DFT results

Rb2Ga2SiGe in P-6m2, +2% biaxial strain in the (0001) plane by LDA → lowest optical phonon at the zone centre (negative if imaginary) 47.70 cm⁻¹
rhombohedral Mg<sub>3</sub>ZnS<sub>4</sub> in R-3m by r2SCAN+D4 → lowest optical phonon at the zone centre (negative if imaginary) 82.92 cm⁻¹, mean electronic relative permittivity 5.566, long-wavelength refractive index (mean over directions) 2.359, birefringence (extraordinary less ordinary index) -0.032
tetragonal MgZrRuRh in P4mm by PBEsol → lowest optical phonon at the zone centre (negative if imaginary) 132.4 cm⁻¹, resistivity from phonons at 300 K (in the basal plane) 8.508 μΩ cm, resistivity from phonons at 300 K (along c) 7.186 μΩ cm, electron-phonon coupling constant λ 0.165, electrons' mean free path at 300 K 17.17 nm
NiAs-type magnesium selenide, +0.75% biaxial strain in the (0001) plane by PBEsol → lowest optical phonon at the zone centre (negative if imaginary) 124.3 cm⁻¹, mean lattice thermal conductivity at 300 K 4.499 W/(m K), lattice thermal conductivity across the c axis at 300 K 3.904 W/(m K), lattice thermal conductivity along the c axis at 300 K 5.689 W/(m K), mean lattice thermal conductivity at 300 K with a single isotope of each element 4.628 W/(m K)
trigonal Au<sub>2</sub>CuAl<sub>3</sub> in P-3m1 by MACE-MPA-0 (machine-learned potential) → lowest optical phonon at the zone centre (negative if imaginary) 21.15 cm⁻¹
orthorhombic NbPt in Amm2 by HSE06 → lowest optical phonon at the zone centre (negative if imaginary) 78.66 cm⁻¹
cubic ZrNbMoPd in F-43m by PBEsol → lowest optical phonon at the zone centre (negative if imaginary) 153.4 cm⁻¹, electron-phonon coupling constant λ 0.440, electrons' mean free path at 300 K 4.105 nm
tetragonal Zn<sub>2</sub>SSe in I-42d, -1% biaxial strain in the (110) plane by r²SCAN → lowest optical phonon at the zone centre (negative if imaginary) 78.82 cm⁻¹
rutile stannic oxide in P4<sub>2</sub>/mnm, +2% biaxial strain in the (100) plane by PBEsol → lowest optical phonon at the zone centre (negative if imaginary) 113.1 cm⁻¹
trigonal PdCu<sub>2</sub> in P-3m1 by PBEsol → lowest optical phonon at the zone centre (negative if imaginary) 94.10 cm⁻¹
alpha-oxygen, at 4.5 GPa by rVV10 → lowest optical phonon at the zone centre (negative if imaginary) 196.4 cm⁻¹
L12 Ni<sub>3</sub>Pd by LDA → lowest optical phonon at the zone centre (negative if imaginary) 173.5 cm⁻¹
wurtzite zinc(II) selenide, +1% uniaxial strain along [11-20], other dimensions held by PBEsol → lowest optical phonon at the zone centre (negative if imaginary) 55.71 cm⁻¹
monoclinic HfZrSe<sub>2</sub>Te<sub>2</sub> in C2/m, -2.4% biaxial strain in the (100) plane by rVV10 → lowest optical phonon at the zone centre (negative if imaginary) 56.29 cm⁻¹
tetragonal Zr<sub>4</sub>PtCu in I422 by PET-OMAD-S (machine-learned potential) → lowest optical phonon at the zone centre (negative if imaginary) 80.79 cm⁻¹
orthorhombic HgAs<sub>2</sub> in Fmmm by PBEsol → lowest optical phonon at the zone centre (negative if imaginary) 16.66 cm⁻¹